Simulation summary

- Sn4Ge10SiC (space group Pm, No. 6): GFN1-xTB (tight binding) (remark: doubtful: the cell and its end members may not have kept one structure) ΔE_mix vs. Pm Sn2Ge5Si and Pm Sn2Ge5C -115.3 meV/atom